Simulation summary

DFT (PBEsol) gives Hf substituting for Ta in Zr3Ta2C5 in C2/m (1 in 6) a substitution energy of -0.55 eV.
DFT (r2SCAN) gives Si substituting for Al in Al2 Ba1 Mg5 in Immm (1 out of 16) a density of states within about 0.4 eV of the Fermi level of 0.385 states/eV per atom.
DFT (r2SCAN) predicts that the (11-20) face of Ag1 Au2 Ca4 Pd1 in R-3m (5.0-Å-thick slab) has a mean distance to the nearest neighbour of 2.876 Å, a distance between the film's outermost nuclei of 2.912 Å and a shortest distance between two atoms of 2.823 Å.
DFT (r2SCAN) gives the (10-10) face of Cr3 Ge2 V3 in R32 (7.5-Å-thick slab) a density of states within about 0.2 eV of the Fermi level of 0.809 states/eV per atom.
DFT (PBEsol) predicts that Nb substituting for Ga in Heusler Co2MnGa in Fm-3m (1 out of 8) has a density of states within about 0.4 eV of the Fermi level of 0.608 states/eV per atom, a spin polarisation near the Fermi level of 59.79 %, a net spin moment of the cell of 34.05 μB and a largest spin moment on one atom of 2.783 μB.
DFT (PBEsol) predicts that a neutral Nb antisite on the Ti site in ordered TiTa0.5Nb0.5Co6 in P4/mmm (32 atoms per supercell, pure elements as reference) (remark: doubtful: the cells may be in different spin or electronic states, so their differences needn't come from the stated change) has a formation energy of 0.35 eV.
hybrid DFT (HSE06) predicts that a neutral Pd-site vacancy (site 5 of 5) in Ag1 Pd14 Sc1 in P4/mmm (32 atoms per supercell, pure elements as reference) (remark: doubtful: it includes the strain energy of another functional's geometry) has a formation energy of 1.33 eV.
MACE-MPA-0 (machine-learned potential) gives a neutral Au-site vacancy in Al3 Au1 Si2 Y3 in P31m (54 atoms per supercell, pure elements as reference) a formation energy of 2.11 eV.
vdW-DF2 gives an atomically thin sheet of Cl3 V1 in R-3 (2 layers thick) a magnetic moment of 0.50 μB per atom.
DFT (r2SCAN) gives Pd substituting for Pt (site 3 of 4) in Hf1 Pt9 Zn2 in P4/mmm (1 out of 18) a lattice constant a of 3.947 Å, a lattice constant c of 11.70 Å, a mean distance from the doped site to its 12 nearest neighbours of 2.769 Å and a change in volume per atom of -0.073 %.
hybrid DFT (HSE06) gives the (110) face of Cu1 Ta5 W4 in P4/mmm (4.5-Å-thick slab) a calculated band gap of 0.00 eV.
HSE12s gives CoNiZnGe in F-43m a magnetic moment of 0.44 μB per atom.
DFT (r2SCAN) gives the (001) surface of Ni3P in Cmcm (6.6 Å film) a work function of 3.93 eV.
rVV10 predicts that a neutral Ta vacancy (site 1 of 2) in Ta3RuSe8 in Cm (24-atom cell) (remark: doubtful: it relaxed to a cell whose proportions differ from the given one's by over 8%) has a density of states within about 0.4 eV of the Fermi level of 0.632 states/eV per atom.
MGGAC predicts that an Ag substitutional in S in P3221 (1 out of 54) has a net spin moment of the cell of 1 μB and a largest spin moment on one atom of 0.175 μB.
DFT (r2SCAN) gives the (100) surface of IrNi3B2 in C2/m (11.3 Å film) a mean distance to the nearest neighbour of 2.083 Å, a distance between the film's outermost nuclei of 9.881 Å and a shortest distance between two atoms of 2.044 Å.
MACE-MPA-0 (machine-learned potential) gives Te4 Ti3 in C2/m a volume of 24.5 Å³ per atom.
BEEF-vdW gives Ni1 Pt7 Sn8 in P-3m1 a calculated band gap of 0.00 eV.
hybrid DFT (HSE06) gives the (110) surface of Ir2Co3 in I4/mmm (3.7 Å film) a magnetic moment of 1.72 μB per atom.
SCAN predicts that Ga substituting for vanadium in Lu1 O4 V1 in C2/c (1 out of 4) has a net spin moment of the cell of 2 μB and a largest spin moment on one atom of 0.631 μB.
DFT (PBEsol) predicts that a neutral Sb-site vacancy in Ba6 Ga1 Sb2 in P31m (supercell of 27 atoms) has a density of states within about 0.4 eV of the Fermi level of 1.026 states/eV per atom.
hybrid DFT (HSE06) gives the (001) face of Nb1 Si6 Ti2 in C222 (19.7-Å-thick slab) (remark: doubtful: it includes the strain energy of another functional's geometry) a surface energy of 2.24 J/m².
r²SCAN+D3(BJ) gives an atomically thin sheet of Hf2 S8 Sn1 Zr1 in Pm (1 ML) an electron effective mass of 0.35 electron masses.
hybrid DFT (HSE06) gives a neutral W antisite on the Ta site (next to 1 Nb, 3 Ta and 4 W) in ordered Ta0.6Nb0.4W in P2/m (40 atoms per supercell, pure elements as reference) (remark: doubtful: it includes the strain energy of another functional's geometry) a formation energy of -0.18 eV.